At the r2SCAN meta-GGA level, schafarzikite-type MgSb₂O₄ (temperature: 300) shows a c-axis phonon thermal conductivity κph at T = 300 K (Boltzmann transport equation, r²SCAN meta-GGA) of 6.05 W/m·K.